We ran DFT (LDA) on InSbTe<sub>2</sub>S (Cm) (remark: doubtful: the cell and its end members may not have kept one structure) and found that its energy of mixing from InSbS3 and InSbTe3 in the P3m1 structure is 40.07 meV/atom.